Relaxed structures from a DFT study of interstitial H near the interface of GeO2 on Ge(001)

They can include metastable forms and reference structures, such as a clean host or a free molecule. Learned potentials proposed many of the starting structures, and made any amorphous part.

A periodic cell (Ge124H7O63, net moment 1 μB), relaxed in r2SCAN:
194
Lattice="11.3532 0 0 0 11.3532 0 0.4811 -0.3806 28.5721" pbc="T T T"
H 4.409 9.263 0.085
O 5.031 4.879 0.174
O 5.766 0.566 0.561
O 3.192 2.881 0.82
O 8.619 8.227 0.784
H 11.146 5.397 0.991
Ge 2.024 7.426 1.224
Ge 7.207 1.335 1.292
Ge 9.806 9.456 1.336
Ge 1.897 1.544 1.517
Ge 10.171 4.345 1.515
Ge 3.883 9.111 1.498
Ge 4.386 4.154 1.643
Ge 7.499 7.122 1.678
Ge 8.614 11.175 2.648
Ge 0.228 8.371 2.67
Ge 3.138 11.138 2.707
Ge 0.15 2.758 2.781
Ge 2.901 5.675 2.793
Ge 5.954 2.751 2.863
Ge 5.77 8.349 2.863
Ge 8.769 5.589 3.031
Ge 10.063 1.243 4.111
Ge 1.549 9.874 4.146
Ge 4.486 1.264 4.193
Ge 1.564 4.173 4.222
Ge 7.209 9.849 4.186
Ge 7.284 4.172 4.334
Ge 4.422 6.916 4.296
Ge 10.239 7.04 4.282
Ge 3.033 2.722 5.57
Ge 8.723 2.685 5.621
Ge 2.982 8.428 5.593
Ge 8.697 8.454 5.583
Ge 0.137 11.249 5.595
Ge 5.829 5.543 5.729
Ge 0.217 5.578 5.704
Ge 5.872 11.25 5.668
Ge 1.578 1.325 6.993
Ge 7.288 7.025 7.028
Ge 4.418 9.823 7.034
Ge 7.297 1.307 7.076
Ge 4.411 4.104 7.093
Ge 10.119 4.135 7.051
Ge 1.628 7.005 7.087
Ge 10.089 9.842 7.056
Ge 2.992 -0.095 8.414
Ge 8.686 5.582 8.426
Ge 8.699 -0.101 8.503
Ge 0.197 2.731 8.46
Ge 5.863 2.712 8.481
Ge 3.03 5.574 8.502
Ge 0.167 8.411 8.46
Ge 5.855 8.416 8.457
Ge 4.406 1.298 9.862
Ge 10.14 1.321 9.9
Ge 1.594 4.146 9.907
Ge 7.279 4.178 9.855
Ge 4.464 6.994 9.904
Ge 10.093 6.981 9.873
Ge 1.605 9.833 9.85
Ge 7.255 9.833 9.906
Ge 0.212 -0.126 11.289
Ge 5.791 -0.113 11.296
Ge 3.03 2.721 11.314
Ge 8.72 2.796 11.261
Ge 5.865 5.552 11.309
Ge 11.511 5.573 11.297
Ge 3.036 8.446 11.282
Ge 8.677 8.394 11.305
Ge 7.215 1.402 12.583
Ge 1.638 1.26 12.731
Ge 4.434 4.156 12.746
Ge 1.6 7.016 12.655
Ge 7.252 6.974 12.737
Ge 10.141 9.81 12.691
Ge 10.117 4.167 12.759
Ge 4.397 9.842 12.789
Ge 8.637 -0.032 13.889
Ge 11.582 2.69 14.094
Ge 2.976 5.606 14.093
Ge 0.237 8.388 14.141
Ge 5.863 2.727 14.153
Ge 8.695 5.611 14.175
Ge 5.8 8.373 14.156
Ge 3.006 -0.107 14.288
Ge 7.329 9.867 15.319
Ge 10.074 1.248 15.374
Ge 1.637 4.124 15.502
Ge 7.27 4.174 15.572
Ge 4.287 7.023 15.621
Ge 10.193 6.967 15.59
Ge 4.535 1.272 15.666
Ge 1.564 9.784 15.733
Ge 9.177 8.955 16.585
Ge 10.899 10.775 16.737
Ge 8.95 2.878 16.781
Ge 6.037 -0.226 16.906
Ge 3.348 3.047 16.923
Ge 11.363 5.256 16.911
Ge 5.65 5.464 16.891
O 10.114 4.075 17.33
Ge 2.957 8.397 17.273
O 4.498 4.266 17.543
H 6.918 0.61 17.832
O 6.4 6.438 18.187
O 8.4 8.851 18.193
O 8.451 2.142 18.324
H 0.594 5.6 18.261
O 10.808 0.175 18.363
O 2.525 2.477 18.39
Ge 4.703 9.722 18.382
O 2.099 7.414 18.561
O 3.95 11.087 19.236
O 10.672 7.494 19.316
O 6.725 3.892 19.55
O 5.503 8.747 19.645
O 1.117 9.728 19.648
Ge 9.2 8.406 19.676
Ge 8.23 3.003 19.817
Ge 6.363 7.229 19.75
Ge 0.958 7.991 19.771
Ge 11.094 10.784 19.907
Ge 2.608 2.974 20.059
O 9.621 3.983 20.174
O 3.831 4.195 20.3
O 1.116 3.765 20.469
O 7.962 7.476 20.464
O 9.74 9.842 20.532
Ge 5.5 4.415 20.708
Ge 3.957 0.226 20.897
O 5.654 6.139 20.942
O 11.545 0.702 20.979
O 2.877 1.578 21.07
O 8.02 1.899 21.156
Ge 10.946 3.877 21.302
O 5.587 0.669 21.351
O 1.236 7.576 21.447
O 3.462 10.229 21.879
Ge 6.548 1.91 22.104
O 10.851 5.417 22.075
O 5.861 3.522 22.172
O 10.695 2.724 22.585
O 5.663 8.431 22.557
Ge 11.25 1.073 22.657
Ge 0.409 6.72 22.743
O 10.061 -0.031 23.244
Ge 4.383 9.494 23.16
O 3.421 2.814 23.619
O 7.691 6.431 23.648
O 10.446 7.561 23.592
O 1.296 0.954 23.71
O 6.94 1.533 23.746
Ge 6.098 7.174 23.726
O 1.696 6.213 23.817
O 4.662 6.127 23.898
H 3.899 3.575 23.971
O 3.195 8.603 24.081
O 4.968 10.814 24.155
Ge 3.168 6.904 24.495
Ge 6.508 0.099 24.634
Ge 2.099 2.233 24.59
Ge 9.222 6.717 24.556
O 7.877 10.363 24.593
Ge 9.469 -0.256 24.88
O 0.972 3.533 24.851
O 9.989 5.212 25.035
O 6.002 8.206 25.156
O 10.378 9.81 25.607
H 9.427 1.017 25.697
Ge 11.183 4.287 25.922
O 8.721 7.603 25.996
O 2.794 1.566 26.067
O 3.06 6.618 26.216
O 6.355 0.669 26.284
O 1.648 10.231 26.424
Ge 7.083 8.002 26.497
O 10.338 2.979 26.744
O 0.452 7.724 26.732
Ge 11.501 9.429 26.852
Ge 2.638 0.138 27.057
O 0.782 5.087 27.157
O 6.393 6.607 27.285
Ge 1.687 6.606 27.35
O 6.915 9.453 27.465
O 4.162 10.751 27.481
Ge 5.913 10.909 27.546
O 8.098 4.332 27.637
Ge 9.346 3.207 28.188
Ge 6.998 5.444 28.446
O 10.921 9.869 28.446
O 1.804 0.746 28.485
O 8.588 1.635 28.492
H 3.444 2.747 28.48

A periodic cell (Ge124H7O63, charge -1), relaxed in r2SCAN:
194
Lattice="11.3532 0 0 0 11.3532 0 0.4811 -0.3806 28.5721" pbc="T T T"
O 1.34 1.076 0.036
O 5.063 4.874 0.267
H 4.434 9.361 0.301
O 5.814 0.486 0.563
O 8.732 8.203 0.847
O 3.237 2.857 0.935
H 11.267 5.351 0.918
Ge 7.226 1.277 1.336
Ge 9.998 9.351 1.407
Ge 2.07 1.651 1.546
Ge 10.301 4.327 1.522
Ge 2.226 7.362 1.478
Ge 4.347 4.052 1.671
Ge 7.565 7.131 1.72
Ge 3.952 9.145 1.728
Ge 8.744 11.146 2.642
Ge 0.289 2.764 2.837
Ge 0.388 8.314 2.846
Ge 3.157 11.194 2.829
Ge 5.999 2.74 2.893
Ge 3.082 5.648 2.998
Ge 8.871 5.58 3.04
Ge 5.894 8.371 2.981
Ge 10.165 1.255 4.133
Ge 4.574 1.26 4.271
Ge 7.386 4.142 4.345
Ge 1.664 4.174 4.326
Ge 1.616 9.9 4.272
Ge 7.355 9.856 4.252
Ge 4.59 6.899 4.428
Ge 10.311 7.015 4.369
Ge 0.206 -0.072 5.679
Ge 3.118 2.709 5.656
Ge 8.813 2.675 5.655
Ge 3.085 8.424 5.653
Ge 8.793 8.439 5.668
Ge 5.973 11.242 5.722
Ge 5.992 5.522 5.813
Ge 0.292 5.559 5.787
Ge 1.659 1.331 7.076
Ge 7.383 1.309 7.122
Ge 4.511 4.107 7.141
Ge 10.193 4.115 7.114
Ge 1.712 7.008 7.137
Ge 7.399 7.017 7.12
Ge 4.511 9.815 7.09
Ge 10.174 9.849 7.121
Ge 3.072 -0.108 8.467
Ge 0.269 2.729 8.529
Ge 5.941 2.705 8.532
Ge 3.11 5.568 8.544
Ge 8.783 5.57 8.499
Ge 0.25 8.411 8.513
Ge 5.931 8.404 8.515
Ge 8.767 -0.104 8.558
Ge 4.475 1.294 9.906
Ge 7.347 4.176 9.903
Ge 10.178 6.977 9.926
Ge 1.679 9.831 9.902
Ge 10.206 1.315 9.954
Ge 1.663 4.153 9.953
Ge 4.529 6.99 9.954
Ge 7.32 9.83 9.952
Ge 0.272 -0.136 11.337
Ge 5.848 -0.12 11.336
Ge 3.087 2.715 11.347
Ge 8.78 2.79 11.305
Ge 0.228 5.572 11.35
Ge 3.091 8.433 11.329
Ge 8.741 8.386 11.337
Ge 5.925 5.543 11.354
Ge 7.266 1.401 12.615
Ge 1.65 7.019 12.707
Ge 10.189 9.798 12.727
Ge 1.689 1.265 12.764
Ge 4.478 4.15 12.776
Ge 10.172 4.167 12.796
Ge 7.314 6.972 12.766
Ge 4.448 9.84 12.818
Ge 8.681 -0.041 13.911
Ge 0.271 2.685 14.13
Ge 3.018 5.595 14.123
Ge 5.901 2.72 14.174
Ge 8.749 5.612 14.212
Ge 0.266 8.379 14.189
Ge 5.85 8.366 14.172
Ge 3.047 -0.108 14.31
Ge 7.359 9.869 15.336
Ge 10.105 1.24 15.396
Ge 1.665 4.13 15.536
Ge 7.296 4.178 15.577
Ge 4.334 7.019 15.622
Ge 4.575 1.267 15.684
Ge 10.225 6.962 15.657
Ge 1.584 9.802 15.746
Ge 9.196 8.968 16.613
Ge 8.939 2.85 16.777
Ge 10.926 10.788 16.78
Ge 3.378 3.038 16.923
Ge 5.678 5.46 16.898
Ge 6.042 11.099 16.929
Ge 11.373 5.219 16.97
Ge 2.96 8.372 17.227
O 10.123 4.022 17.331
O 4.523 4.262 17.545
H 6.902 0.55 17.895
O 6.433 6.43 18.197
O 8.364 8.923 18.203
O 8.369 2.096 18.29
O 10.817 0.194 18.411
O 2.552 2.456 18.385
H 0.571 5.474 18.355
O 2.048 7.327 18.429
Ge 4.662 9.705 18.368
O 10.59 7.469 19.184
O 3.887 11.074 19.205
O 6.665 3.866 19.532
O 1.107 9.638 19.488
Ge 0.896 7.909 19.622
O 5.464 8.738 19.636
Ge 6.347 7.236 19.749
Ge 9.171 8.415 19.66
Ge 8.145 2.936 19.795
Ge 11.148 10.725 19.909
Ge 2.597 2.994 20.041
O 9.584 3.848 20.108
O 3.76 4.278 20.255
O 1.057 3.687 20.433
O 7.938 7.502 20.469
O 9.792 9.795 20.551
Ge 5.438 4.42 20.68
Ge 3.911 0.217 20.865
O 5.643 6.137 20.933
O 0.377 0.516 21.05
O 2.953 1.649 21.086
O 7.928 1.864 21.157
O 5.555 0.584 21.334
Ge 10.883 3.746 21.262
O 1.108 7.503 21.302
O 3.357 10.246 21.843
O 10.721 5.303 21.98
Ge 6.442 1.882 22.087
O 5.75 3.489 22.122
O 10.626 2.549 22.504
O 5.559 8.454 22.501
Ge 11.609 6.65 22.583
Ge 11.366 0.972 22.696
Ge 4.271 9.494 23.122
O 10.311 -0.216 23.391
O 10.282 7.483 23.409
O 7.533 6.384 23.476
O 1.57 6.127 23.594
Ge 5.966 7.146 23.62
O 1.455 1.028 23.665
O 3.348 3.063 23.719
O 4.54 6.084 23.724
O 6.743 1.562 23.755
O 3.06 8.551 23.949
H 3.956 3.635 24.2
O 4.86 10.771 24.164
Ge 3.027 6.833 24.274
Ge 9.056 6.645 24.382
O 7.819 10.421 24.432
Ge 6.401 0.082 24.619
Ge 2.079 2.329 24.657
Ge 9.33 -0.083 24.848
O 0.784 3.492 24.812
O 9.687 5.053 24.78
O 5.876 8.092 25.105
H 9.103 1.351 25.26
Ge 10.897 4.244 25.768
O 8.626 7.614 25.791
O 2.784 6.508 25.963
O 11.656 8.062 25.968
O 2.783 1.688 26.125
O 9.993 10.37 26.186
O 6.333 0.612 26.28
O 1.521 10.508 26.315
Ge 7.003 7.934 26.422
O 10.222 2.938 26.718
Ge 1.251 6.818 26.796
Ge 11.435 9.614 26.761
O 11.607 5.375 26.878
Ge 2.608 0.253 27.115
O 6.424 6.533 27.267
O 6.821 9.385 27.378
O 4.11 10.75 27.45
Ge 5.864 10.865 27.556
O 8.151 4.355 27.755
H 1.618 7.16 28.228
Ge 9.369 3.182 28.254
Ge 6.995 5.444 28.525
O 11.337 9.458 28.499
O 8.6 1.62 28.554

A periodic cell (Ge124H7O63, charge -1), relaxed in r2SCAN:
194
Lattice="11.3532 0 0 0 11.3532 0 0.4811 -0.3806 28.5721" pbc="T T T"
O 1.372 0.889 0.083
O 5.113 4.721 0.124
H 4.32 9.321 0.072
O 5.826 0.597 0.577
Ge 11.048 3.978 0.839
O 8.558 8.23 0.834
O 3.247 2.722 0.877
H 11.273 5.444 1.197
Ge 7.237 1.413 1.333
Ge 2.011 7.409 1.293
Ge 9.76 9.462 1.329
Ge 4.335 3.973 1.538
Ge 3.896 9.101 1.507
Ge 2.081 1.546 1.57
Ge 7.547 7.035 1.777
Ge 2.962 5.599 2.734
Ge 0.176 8.36 2.687
Ge 8.602 11.19 2.654
Ge 0.26 2.676 2.792
Ge 8.915 5.314 2.81
Ge 3.138 11.087 2.78
Ge 5.955 2.791 2.911
Ge 5.771 8.296 2.867
Ge 10.051 1.275 4.097
Ge 4.524 1.238 4.206
Ge 1.566 4.185 4.207
Ge 10.132 6.928 4.19
Ge 7.183 9.849 4.177
Ge 1.513 9.854 4.167
Ge 7.299 4.265 4.316
Ge 4.383 6.897 4.29
Ge 8.689 8.419 5.535
Ge 3.032 2.716 5.555
Ge 8.684 2.72 5.6
Ge 2.944 8.404 5.599
Ge 0.098 11.254 5.593
Ge 5.79 5.535 5.735
Ge 0.188 5.589 5.668
Ge 5.878 11.242 5.698
Ge 1.566 1.323 6.974
Ge 10.113 4.13 7.031
Ge 7.265 7.026 7.006
Ge 4.401 9.806 7.027
Ge 10.057 9.821 7.036
Ge 7.304 1.313 7.076
Ge 4.391 4.095 7.097
Ge 1.593 6.985 7.085
Ge 2.976 -0.101 8.402
Ge 0.182 2.727 8.45
Ge 8.671 5.579 8.404
Ge 8.687 -0.11 8.501
Ge 5.853 2.707 8.48
Ge 2.997 5.554 8.503
Ge 5.843 8.409 8.453
Ge 11.493 8.405 8.454
Ge 7.267 4.18 9.846
Ge 1.583 9.831 9.839
Ge 4.388 1.296 9.855
Ge 10.127 1.315 9.892
Ge 1.567 4.138 9.913
Ge 4.445 6.984 9.89
Ge 10.064 6.978 9.866
Ge 7.235 9.832 9.903
Ge 0.196 -0.127 11.287
Ge 5.769 -0.114 11.293
Ge 3.012 2.717 11.314
Ge 8.704 2.791 11.253
Ge 5.848 5.551 11.304
Ge 11.48 5.569 11.295
Ge 3.014 8.437 11.268
Ge 8.656 8.394 11.305
Ge 7.196 1.401 12.578
Ge 1.577 7.014 12.648
Ge 1.62 1.259 12.731
Ge 4.418 4.156 12.743
Ge 7.23 6.975 12.735
Ge 10.121 9.811 12.69
Ge 10.094 4.164 12.758
Ge 4.375 9.837 12.779
Ge 8.617 -0.031 13.89
Ge 11.561 2.689 14.095
Ge 2.958 5.607 14.091
Ge 11.573 8.392 14.142
Ge 5.849 2.729 14.151
Ge 8.672 5.611 14.173
Ge 5.776 8.373 14.157
Ge 2.985 -0.112 14.285
Ge 7.307 9.868 15.322
Ge 10.051 1.25 15.378
Ge 1.618 4.125 15.502
Ge 7.251 4.177 15.576
Ge 4.264 7.027 15.625
Ge 10.169 6.97 15.584
Ge 4.518 1.272 15.658
Ge 1.544 9.788 15.741
Ge 9.157 8.957 16.589
Ge 10.876 10.781 16.747
Ge 8.934 2.885 16.789
Ge 6.018 -0.219 16.911
Ge 3.332 3.043 16.918
Ge 11.344 5.266 16.907
Ge 5.629 5.468 16.892
O 10.104 4.078 17.335
Ge 2.943 8.41 17.283
O 4.479 4.265 17.542
H 6.903 0.625 17.825
O 6.38 6.446 18.186
O 8.383 8.855 18.199
O 8.435 2.157 18.336
H 0.575 5.631 18.252
O 10.77 0.19 18.368
O 2.531 2.457 18.39
Ge 4.689 9.733 18.397
O 2.085 7.447 18.586
O 10.665 7.526 19.33
O 3.927 11.08 19.267
O 6.709 3.906 19.561
Ge 9.184 8.422 19.687
O 5.496 8.754 19.653
O 1.091 9.773 19.658
Ge 8.216 3.02 19.829
Ge 6.349 7.231 19.753
Ge 0.946 8.035 19.793
Ge 11.061 10.82 19.924
Ge 2.593 2.97 20.056
O 9.601 4.008 20.182
O 3.815 4.19 20.307
O 1.091 3.759 20.423
O 7.949 7.478 20.465
O 9.709 9.865 20.54
Ge 5.482 4.421 20.721
Ge 3.941 0.235 20.925
O 5.625 6.148 20.939
O 11.498 0.747 20.991
O 2.85 1.583 21.08
O 8.01 1.916 21.166
O 5.575 0.697 21.341
Ge 10.944 3.916 21.293
O 1.231 7.649 21.472
O 3.446 10.253 21.924
O 10.88 5.484 22.002
Ge 6.54 1.92 22.121
O 5.851 3.534 22.185
O 10.703 2.788 22.598
O 5.628 8.448 22.607
Ge 11.229 1.125 22.678
Ge 11.731 6.784 22.751
O 10.024 0.034 23.25
Ge 4.362 9.524 23.215
O 10.377 7.627 23.53
O 1.262 0.996 23.739
O 3.457 2.744 23.69
O 7.645 6.457 23.653
O 6.945 1.538 23.754
Ge 6.055 7.197 23.787
O 4.609 6.16 23.939
O 1.637 6.296 23.861
H 3.956 3.485 24.053
O 3.174 8.646 24.145
O 4.98 10.849 24.174
Ge 9.186 6.771 24.534
Ge 3.124 6.944 24.551
O 7.889 10.347 24.571
Ge 6.534 0.101 24.654
Ge 2.09 2.243 24.652
O 1.047 3.629 24.842
Ge 9.476 -0.269 24.893
O 10.019 5.275 24.898
O 5.981 8.206 25.226
O 10.447 9.809 25.556
H 9.408 0.978 25.746
Ge 11.159 4.335 25.841
O 8.71 7.633 25.989
O 2.69 1.597 26.161
O 6.451 0.676 26.301
O 3.022 6.641 26.269
O 1.657 10.276 26.458
O 10.25 3.013 26.553
Ge 7.078 7.985 26.563
O 0.46 7.795 26.854
Ge 11.505 9.501 26.89
O 0.646 5.195 27.125
Ge 2.658 0.161 27.15
O 6.425 6.569 27.331
Ge 1.659 6.631 27.413
O 4.222 10.764 27.405
O 6.922 9.453 27.503
Ge 5.958 10.94 27.571
O 8.28 4.454 27.758
Ge 9.484 3.239 28.161
H 1.275 3.129 28.448
O 10.771 9.93 28.421
Ge 7.005 5.41 28.535
O 8.643 1.727 28.555

A periodic cell (Ge124H7O63, charge -1), relaxed in r2SCAN:
194
Lattice="11.3532 0 0 0 11.3532 0 0.4811 -0.3806 28.5721" pbc="T T T"
O 5.243 4.56 0.04
H 4.344 9.318 0.102
O 5.77 0.548 0.622
Ge 3.583 4.376 0.643
O 8.584 8.214 0.822
O 3.315 2.627 0.871
H 11.181 5.398 1.059
Ge 1.954 7.548 1.337
Ge 9.676 9.547 1.335
Ge 7.04 1.576 1.376
Ge 1.989 1.594 1.486
Ge 3.857 9.206 1.53
Ge 10.197 4.344 1.566
Ge 7.455 7.093 1.698
Ge 2.928 5.644 2.629
Ge 8.505 11.3 2.628
Ge 5.637 3.113 2.732
Ge 0.131 8.494 2.699
Ge 0.2 2.727 2.776
Ge 3.104 11.196 2.797
Ge 5.745 8.357 2.871
Ge 8.739 5.559 3.072
Ge 10.092 1.219 4.099
Ge 4.609 1.318 4.141
Ge 1.618 4.175 4.162
Ge 4.441 6.825 4.224
Ge 1.561 9.869 4.19
Ge 7.215 9.863 4.177
Ge 7.278 4.038 4.301
Ge 10.235 7.032 4.269
Ge 3.075 2.697 5.527
Ge 8.774 2.663 5.622
Ge 3.006 8.358 5.558
Ge 8.699 8.441 5.573
Ge 0.148 11.238 5.617
Ge 5.881 5.484 5.684
Ge 0.254 5.561 5.661
Ge 5.876 11.244 5.665
Ge 1.604 1.333 6.974
Ge 10.159 4.118 7.037
Ge 7.285 7.006 7.003
Ge 4.434 9.788 7.006
Ge 7.326 1.287 7.064
Ge 4.427 4.094 7.062
Ge 1.638 6.98 7.074
Ge 10.089 9.828 7.055
Ge 8.704 5.566 8.398
Ge 0.173 8.391 8.449
Ge 5.868 8.396 8.447
Ge 3.007 11.237 8.385
Ge 0.227 2.721 8.461
Ge 5.878 2.696 8.459
Ge 3.042 5.546 8.49
Ge 8.705 11.237 8.511
Ge 4.425 1.275 9.844
Ge 7.297 4.161 9.835
Ge 1.618 9.819 9.832
Ge 10.16 1.306 9.891
Ge 1.619 4.123 9.913
Ge 4.479 6.971 9.891
Ge 10.101 6.959 9.863
Ge 7.267 9.808 9.905
Ge 0.228 -0.144 11.283
Ge 5.802 -0.133 11.29
Ge 3.057 2.695 11.315
Ge 8.732 2.775 11.25
Ge 5.883 5.531 11.299
Ge 11.522 5.55 11.289
Ge 3.045 8.423 11.265
Ge 8.693 8.374 11.306
Ge 7.229 1.382 12.58
Ge 1.611 6.998 12.646
Ge 1.655 1.239 12.729
Ge 4.458 4.136 12.747
Ge 7.262 6.954 12.734
Ge 10.157 9.796 12.69
Ge 10.128 4.145 12.751
Ge 4.407 9.82 12.779
Ge 8.652 -0.048 13.893
Ge 0.24 2.667 14.092
Ge 2.993 5.589 14.088
Ge 0.254 8.374 14.142
Ge 5.885 2.709 14.158
Ge 8.704 5.588 14.171
Ge 5.806 8.353 14.157
Ge 3.017 -0.134 14.29
Ge 7.341 9.846 15.32
Ge 10.085 1.232 15.385
Ge 1.652 4.105 15.494
Ge 7.29 4.155 15.585
Ge 10.202 6.949 15.578
Ge 4.292 7.006 15.631
Ge 4.549 1.252 15.663
Ge 1.577 9.762 15.75
Ge 9.189 8.931 16.588
Ge 10.908 10.755 16.748
Ge 8.977 2.869 16.804
Ge 3.359 3.025 16.923
Ge 11.383 5.249 16.901
Ge 5.66 5.446 16.894
Ge 6.054 11.114 16.909
Ge 2.971 8.383 17.305
O 10.149 4.061 17.35
O 4.51 4.243 17.545
H 6.94 0.601 17.826
H 0.625 5.631 18.236
O 6.405 6.428 18.188
O 8.421 8.817 18.2
O 10.804 0.155 18.373
O 8.478 2.145 18.354
O 2.539 2.453 18.391
Ge 4.726 9.713 18.396
O 2.128 7.431 18.63
O 3.973 11.074 19.253
O 10.703 7.494 19.355
O 6.735 3.887 19.566
Ge 9.215 8.387 19.693
O 5.537 8.742 19.656
O 1.119 9.748 19.698
Ge 8.245 3.01 19.844
Ge 6.376 7.211 19.756
Ge 0.978 8.009 19.833
Ge 11.081 10.791 19.933
Ge 2.609 2.949 20.062
O 9.622 4.011 20.201
O 3.837 4.164 20.307
O 1.114 3.745 20.447
O 7.978 7.446 20.469
O 9.728 9.836 20.544
Ge 5.502 4.402 20.72
Ge 3.974 0.216 20.916
O 5.64 6.13 20.936
O 11.498 0.729 20.995
O 2.864 1.549 21.072
O 8.037 1.913 21.187
O 5.6 0.697 21.341
Ge 10.964 3.902 21.312
O 1.242 7.623 21.518
O 3.498 10.213 21.894
Ge 6.561 1.915 22.134
O 10.904 5.45 22.065
O 5.87 3.528 22.192
O 10.709 2.768 22.607
O 5.671 8.407 22.611
Ge 11.228 1.105 22.681
Ge 0.412 6.747 22.807
Ge 4.405 9.496 23.199
O 10.018 0.023 23.26
O 10.418 7.564 23.623
O 1.264 0.98 23.737
O 3.401 2.8 23.65
O 7.683 6.42 23.732
O 6.95 1.54 23.773
Ge 6.096 7.178 23.816
O 1.689 6.261 23.901
H 3.893 3.547 24.011
O 4.647 6.147 23.997
O 3.203 8.634 24.126
O 4.995 10.842 24.148
Ge 2.083 2.235 24.645
Ge 9.222 6.725 24.633
Ge 3.161 6.948 24.588
O 7.888 10.365 24.617
Ge 6.526 0.108 24.678
Ge 9.48 -0.26 24.91
O 1.008 3.579 24.918
O 10.042 5.238 25.072
O 6.009 8.236 25.219
O 10.434 9.799 25.559
H 9.446 0.991 25.762
Ge 11.219 4.323 26.002
O 2.761 1.546 26.102
O 8.714 7.622 26.059
O 6.397 0.684 26.321
O 3.055 6.711 26.315
O 1.657 10.219 26.448
Ge 7.073 8.01 26.578
O 10.393 2.992 26.804
O 11.784 7.75 26.833
Ge 11.492 9.464 26.884
Ge 2.643 0.13 27.114
O 0.797 5.152 27.235
O 6.365 6.608 27.337
O 4.192 10.731 27.42
Ge 1.687 6.677 27.462
O 6.918 9.471 27.52
O 8.275 4.494 27.636
Ge 5.927 10.944 27.598
H 3.173 4.406 28.034
Ge 9.372 3.24 28.234
O 10.786 9.917 28.418
O 8.5 1.736 28.537
Ge 6.995 5.391 28.454
O 1.776 0.563 28.566
